DFT results

Crystal  Space group  System  Method  Remark  Result
corundum-type gallium oxide  -  substitutional sulfur impurity at the oxygen site (S_O), in the growth that favours it most, with chemical potentials relative to the elements of 0 eV for S and -2.1 eV for O  r2SCAN with HSE06 band edges  not checked against measurements  formation energy with Fermi level at valence band top (charge +2) -0.85 eV; formation energy with Fermi level at valence band top (charge +1) 1.15 eV; formation energy with Fermi level at valence band top (charge 0) 2.59 eV; formation energy with Fermi level in mid gap 2.59 eV
Al3Sc (scandium trialuminide)  Pm-3m, No. 221  unsupported (111) film with a thickness of 1.18 nm, made, 5 atomic layers, with 3.5 H atoms/nm² adsorbed in an ordered layer on the top face  RPBE on rescaled r2SCAN geometries  not checked against measurements  adsorption energy per H atom (against ½ H2, negative if bound, without zero-point energy) -0.23 eV
gas-phase dissociative electron attachment e⁻ + InMe(Me-amd) → InMe + Me-amd⁻  -  Me-amd: N,N'-dimethylacetamidinato  B2GP-PLYP-D3(BJ)//ωB97X-D3(BJ)  not checked against measurements  thermochemical threshold energy at 0 K 0.28 eV
gas-phase ion-pair formation e⁻ + TiCl3(StBu) → TiCl2(StBu)⁺ + Cl⁻ + e⁻  -  -  ωB97M-V//ωB97X-D3(BJ)  not checked against measurements  thermochemical threshold energy at 0 K 7.82 eV
gas-phase abstraction Ru(EtCp)(dmpd) + CH3 → Ru(cyclo[C(CHCH3)CHCHCHCH])(dmpd) + CH4  -  dmpd: 2,4-dimethylpentadienyl  r2SCAN-D4//ωB97X-D3(BJ)  the same calculation in ωB97M-V missed its lab check on activation energies  activation enthalpy at 298 K (from separated reactants, doublet path) 21.9 kJ/mol
the gas-phase dissociative ionization e⁻ + AlCl(OH2) → AlCl + H2O⁺ + 2 e⁻  -  -  B2GP-PLYP-D3(BJ)//ωB97X-D3(BJ)  not checked against measurements  thermochemical threshold energy at 0 K 12.76 eV
OH-terminated amorphous SiO2 (4.1 OH nm⁻²)  -  reaction O-H* + Ru(chd)(CO)3 → O-Ru(CO)3(chd·H)* (Ru(chd)(CO)3 = tricarbonyl(1,3-cyclohexadiene)ruthenium) at a full inhibitor layer of bis(dimethylamino)dimethylsilane (bound by SiMe2(NMe2)2 + H* → SiC4H12N* + C2H7N; 2.1 per nm²), 1.45 nm² cell  rev-vdW-DF2//r2SCAN+rVV10  not checked against measurements; from a constrained structure, not a true saddle; one patch of a glass that a learned potential made; the slab has a lower form  transition-state energy (relative to the separated reactants) 4.02 eV; activation barrier (from the adsorbed state) 4.70 eV; shift of the transition-state energy by the inhibitor (inhibited less uninhibited surface, each at its best site) 4.06 eV
amorphous MoO3 with 4.1 OH/nm² (model of the native oxide on Mo)  -  reaction [C4H9O3P]H* + MoO2Cl2 → [C4H9O3P]MoO2Cl* + HCl at a full inhibitor layer of butylphosphonic acid (bound by BuPO3H2 + OH* → PC4H10O3* + H2O; 3.4 per nm²), less one molecule per cell,, 1.46 nm² cell, gas at 10 Pa  transition-state theory on r2SCAN+rVV10  not checked against measurements; a structure isn't fully relaxed; from a constrained structure, not a true saddle; one patch of a glass that a learned potential made; the reference layer relaxed to a lower form; with estimated vibrations  log10 of the prefactor of the reaction from the adsorbed state in s⁻¹ (400 °C) 13.2; log10 of the rate constant of the reaction from the adsorbed state in s⁻¹ (400 °C) 8.3
2×1-reconstructed (100) face of silicon with each row consisting of identically oriented NH2–Si–Si–H dimers  -  band of the antisymmetric N-H stretch of NH2 bonded to Si (the higher in wavenumber of 2 such; one mode per cell) at the reacting site after the step N-H* + MoO2Cl2 → N-MoO2Cl* + HCl, 1.2 nm² cell  r2SCAN+rVV10  the product may have lower forms  mean length of the stretching bonds 1.012 Å; Cartesian force constant between the bond's two atoms (along the bond) 41.8 eV/Å²
an O vacancy in amorphous InGaZnO4 of low density (5.24 g/cm³)  -  mean over O sites bonded to 1 Ga + 2 Zn  r2SCAN  a learned potential made the glass; not checked against measurements  energy relative to the average O site (charge +2) -0.11 eV
atomic H adsorbed on Ni/Si-terminated NiSi(111) precovered with 5.2 H per nm²  -  1.16 nm² cell  rev-vdW-DF2  this method missed its lab check on clean surfaces; the layer rearranges into a higher form than its reference, and a lower one may exist; the search may have missed a lower arrangement of the layer  formation energy (against H2(g)) 0.00 eV; change in adsorption energy from the clean surface (positive if weaker) 0.61 eV
unsupported 6-cation-layer ZrO2 (001) slab cleaved from the monoclinic P21/c phase  -  with 1 × (O replaced by NH) on each face per 27 Å² cell  one-shot HSE06 on r2SCAN+rVV10 orbitals and geometries  not checked against measurements; sensitive to the arrangement of H; the k-mesh can miss a band edge  electron affinity (from the bulk band edge, mean of both faces) 2.06 eV
TiSi2  Fddd  P trapped at a vacancy of Si, P next to 5 Ti and 9 Si  r2SCAN  not checked against measurements; a lower, broken-up form of the interstitial isn't counted  binding energy of interstitial P to the vacancy (positive if they attract, without zero-point energy) 5.15 eV; binding energy of interstitial P to the vacancy (positive if they attract, with zero-point energy) 5.16 eV
reaction Ru(Me-amd)* → Ru* + Me-amd* on Ru(10-11)  -  Me-amd: N,N'-dimethylacetamidinate  RPBE//rev-vdW-DF2  the top lies below the separated reactants or products  activation barrier from the adsorbed reactant -0.02 eV
Zn at the Ge site of monolayer GeS in its puckered, phosphorene-type phase (free-standing)  -  -  HSE06  a lower bound, as the guest's own compounds aren't counted; not checked against measurements  formation energy when neutral (Ge-rich, with Zn from hcp Zn) -0.74 eV; formation energy when neutral (S-rich, with Zn from hcp Zn) -1.19 eV
aqueous [Co(C2HO4)(H2O)5]⁺  -  octahedral, quartet, ligand bound by 1 carboxyl O, protonated at carboxyl O; ligand, in any protonation state: oxalate  B3LYP-D4/C-PCM with no outer waters  -  bond length from Co to the ligand's carboxyl O 2.089 Å; shortest bond length from Co to water 2.114 Å; longest bond length from Co to water 2.137 Å
amorphous Si3N4 with 4.3 NH2 and 4.3 NH per nm²  -  reaction [C5H7O2]* + Hf(OiPr)4 → OiPr* + [C5H7O2]Hf(OiPr)3 (Hf(OiPr)4 = tetraisopropoxohafnium) at a full inhibitor layer of acetylacetone (enol) (bound by Hacac + NH2* → C5H7O2* + NH3; 3.4 per nm²), less one molecule per cell,, 1.16 nm² cell, gas at 10 Pa  transition-state theory on rev-vdW-DF2//r2SCAN+rVV10  not checked against measurements; crowded by its periodic images; its edge-sharing tetrahedra may be unusually reactive; one patch of a glass that a learned potential made; the slab has a lower form; with estimated vibrations  log10 of the net rate per site in s⁻¹, ignoring competing reactions (150 °C) -28.9; log10 of the net rate per site in s⁻¹, ignoring competing reactions (250 °C) -24.6; log10 of the net rate per site in s⁻¹, ignoring competing reactions (350 °C) -21.6
Pt3Tl2  P6_3/mmc, No. 194  r2SCAN structure  r2SCAN + Boltzmann transport with a constant mean free path  this method missed its lab check; the mean Hall coefficient's sign depends on the scattering that is assumed; the bands' parts of the mean Hall coefficient nearly cancel, so unequal scattering could change even its sign  ordinary weak-field Hall coefficient at 295 K (negative if electron-like) (field along a) -26.2 ×10⁻¹⁰ m³/C; ordinary weak-field Hall coefficient at 295 K (negative if electron-like) (field along c) 48.7 ×10⁻¹⁰ m³/C; ordinary weak-field Hall coefficient at 295 K (negative if electron-like) (averaged over directions) -1.20 ×10⁻¹⁰ m³/C
sandwich of non-crystalline HfO2 between TiN(001) slabs (oxygen content raised by 5.2 atoms per nm²)  -  Ti atom (bonded to 5 N at 1.97 to 2.14 Å; 2.3 Å from the defect's centre; in the electrode's outer plane) at an O vacancy (2.1 Å into the amorphous HfO2 from the electrode's outer plane) in a stack  PBEsol ΔSCF on r2SCAN geometries  atoms' shifts narrowly missed their lab check; one small model of the interface; the stack has a lower, rebuilt form; includes a wider rearrangement of the stack; atoms move off their sites  core-level Ti 2p binding-energy shift (relative to the same atom without the defect) -0.61 eV; initial-state part of the Ti 2p shift (relative to the same atom without the defect) -0.35 eV; final-state (screening) part of the Ti 2p shift (relative to the same atom without the defect) -0.26 eV
Nb2F5  Im-3m, No. 229  -  optB88-vdW//rev-vdW-DF2  has imaginary modes; open d shells are described poorly without a U; only collinear orders in a small cell were searched  net magnetic moment per formula unit 0.33 μB; largest atomic moment 0.12 μB
MoF6 adsorbed on bare θ-TaN(0001), ending in Ta  -  coverage 1.12 per nm², intact  vdW-DF2  partly dissociated, with a bond stretched by over 18%; the surface is metastable, as it has a lower form; at best metastable, as a reacted form is lower in r2SCAN+rVV10  shortest bond from adsorbate F to surface Ta 2.02 Å
second intermediate in the aqueous cleavage of the Si-O bond of Si(OH)3-OB(OH)2 (a cluster model of borosilicate glass) by water  -  3 further explicit waters, in pure water, associative path; at this point: adduct  B3LYP-D4/C-PCM  -  Si-O distance (bond to the leaving group) 1.757 Å
amorphous Al2O3 with a surface OH density of 7.2 nm⁻²  -  surface O atom (bonded to S of the adsorbate; 1.1 Å below the adsorbate-free surface's top heavy atom) beside reacted SF4 (split into F2OS (with O from the slab, with no bond to the surface), HF (with H from the slab, with no bond to the surface) and F (on Al)), coverage 0.90 per nm²  HSE06 ΔSCF on r2SCAN+rVV10 geometries  its lab check passed, but had no case like this; one small patch, and a learned potential made the glass; the surface is metastable, as it has a lower form; other products may be lower  core-level O 1s binding energy (from the vacuum level of the adsorbate-free surface, calibrated to one measured line) 537.93 eV; core-level O 1s binding-energy shift (relative to the substrate's own line) 1.94 eV
gaseous Mn(OAc)2⁺  -  quintet, cation of: bis(acetato)manganese  ωB97X-D3(BJ)  -  Mn-O distance (center to ligand) 1.908 Å; smallest O-Mn-O angle 69 degrees; largest O-Mn-O angle 180 degrees